| crystal | space group | system | functional | remark | result | observed |
|---|---|---|---|---|---|---|
| Pd6AgZn2 | Fmmm | (010) surface, 10.9 Å film | LDA | doubtful: it includes the strain energy of another functional's geometry | γ_surf 2.03 J m⁻² | - |
| (101) IrFe5 surface | P4/mmm | 10.7 Å slab | HISS | - | mean density of states in a window of roughly ±0.2 eV centred on E_F 0.259 states/eV per atom; spin polarisation in the vicinity of the Fermi level -20.39 %; largest on-site spin moment 3.399 μ_B | - |
| (10-11) Al2Nb2Ti3 surface | R-3m | 7.6 Å slab | r2SCAN+rVV10 | - | calculated band gap E_g 0.00 eV | - |
| GaAlBAs3 | Imm2 | (100) surface, 11.3 Å film | HSE06 | - | γ_surf 0.69 J m⁻² | - |
| ZnTi4N2 | Cmcm | neutral N-site vacancy, 42-atom supercell, elemental reference states | MACE-MPA-0 (machine-learned potential) | - | ΔE_f 4.18 eV | - |
| (010) Bi2Te2Se surface | P21/m | 10.8 Å slab | HSE06 | doubtful: the cell's symmetry or starting geometry may have kept it from a lower structure | calculated smallest direct gap 0.754 eV | bulk Bi2Te2Se (R-3m): band gap 0.3 eV |
| (101) Al4PtGe surface | P4/mmm | 13.8 Å slab | BLYP | doubtful: it includes the strain energy of another functional's geometry | γ_surf 0.60 J m⁻² | - |
| Pd3IrSc2Si4 | P-4m2 | neutral Ir-site vacancy, 40-atom supercell, elemental reference states | HSE06 | doubtful: it includes the strain energy of another functional's geometry | ΔE_f 2.94 eV | - |
| Ga5InTe3Se3 | - | neutral Se-site vacancy (site 1 of 3) in a sheet, 36-atom supercell, elemental reference states | HSE06 | doubtful: it includes the strain energy of another functional's geometry | ΔE_f 2.83 eV | - |
| η2-CuAl | - | Hg substitutional on Al (next to 3 Al and 8 Cu), x_Hg = 10% | HSE06 | - | mean density of states in a window of roughly ±0.4 eV centred on E_F 0.188 states/eV per atom | - |
| Mg3RhGa2 | Immm | (001) surface, 7.7 Å film | r2SCAN+SOC | - | work function Φ 3.64 eV | - |
| Sn2Si6C5Ge3 | Pm | neutral Si-site vacancy (site 3 of 6), 32-atom supercell, elemental reference states | GGA-PBEsol | - | ΔE_f -1.53 eV | - |
| AlIn3Zn2O8 | R-3m | - | BEEF-vdW | - | calculated maximum bandgap in the neighbourhood of the Fermi energy 1.877 eV; calculated energy of the lowest unoccupied state relative to the highest occupied state 1.877 eV | - |
| Co3Fe5 | Im-3m | - | LDA | - | volume 10.6 Å³ per atom | - |
| ZrMnGe2 | P4/nmm | V substituting for Mn, 1 in 8 | GGA-PBEsol | doubtful | substitutional energy -0.12 eV | - |
| Ga4SeS3 | C2/m | - | PET-OMat-S+D3(BJ) (machine-learned potential) | - | minimum optical phonon frequency ω_min at the Γ point (imaginary modes negative) 48.88 cm^-1 | - |
| ZnLiBO3 | P-1 | Ga substitutional on B (site 2 of 2), site fraction 1/8 | AM05 | - | calculated maximum bandgap in the neighbourhood of the Fermi energy 3.272 eV; calculated energy of the lowest unoccupied state relative to the highest occupied state 3.272 eV | - |
| PtSn2TaSe8 | Pm | ultrathin sheet, layer count 1 | HSE06+D3(BJ) | - | calculated band gap E_g 0.00 eV | - |
| RbBrF2 | R-3m | (11-20) surface, 6.8 Å film | N12 | - | ionization potential (IP) 5.61 eV | - |
| Mg8Sb3AsN2 | Amm2 | - | HSE06 | - | mean density of states in a window of roughly ±0.4 eV centred on E_F 0.336 states/eV per atom | - |
| Hg3ZnS4 | - | (010) film, about 8 Å thick (on the ordered crystal's own axes), with Se for the outermost S | HSEsol | - | calculated band gap E_g 1.76 eV | - |
| (11-20) Ni2La2AsP surface | P-6m2 | 8.1 Å slab | GGA-PBEsol | - | mean density of states in a window of roughly ±0.2 eV centred on E_F 0.324 states/eV per atom | - |
| (001) InNa5S4 surface | P21/m | 15.6 Å slab | HISS | - | calculated smallest direct gap 3.668 eV | - |
| InCrSe3 | Cmc21 | - | rev-vdW-DF2 | - | volume 23.6 Å³ per atom | - |